DFT results

At the r2SCAN+rVV10 with HSE06 band edges level, Se on S's site in MgGa2Se2S2 (R-3m) (in the growth that favours it most) shows a formation energy for EF in the middle of the band gap of 0.04 eV.